Calculated properties

| Formula | Space group | Method | net magnetic moment μ [μB/atom] |
|---|---|---|---|
| manganous phosphate | P2$_1$/c, no. 14 | r²SCAN+U | 0.4 |
| diyttrium carbide electride | R$\bar{3}$m, no. 166 | r²SCAN+rVV10 | 0.1 |
| BaCoGe | P4/nmm | r²SCAN+rVV10 | 0.0 |
| Hg2ZnF8 | P-1 | r²SCAN+rVV10 | 0.0 |